HfZrMoN2 in Cm; PBEsol+DMFT; maximum PM-phase persistent d-shell moment 0.108 μ_B; maximum short-time (τ = 0) d-shell moment 1.725 μ_B; QP mass enhancement 1.074